First-principles data

Calculations on the (100) surface plane of InSeF in C2/m, No. 12 (Se-terminated, with F beneath) with r2SCAN+rVV10 yield a change in distance of the outermost Se atoms from the slab midplane on relaxation of 0.04 Å.
Calculations on the (010) surface plane of BaSi6N8 in Imm2, No. 44 (terminated by 2 N, with N beneath) with r²SCAN yield a change in distance of the outermost N atoms from the slab midplane on relaxation of -0.13 Å.